Computed values

HSE06+D3 run on MoSSe (space group Pnnm) finished: computed minimum direct band gap = 1.889 eV
GGA-PBEsol run on GaAgOS(001) surface (space group P2₁/c), film thickness 14.6 Å finished: computed minimum direct band gap = 1.420 eV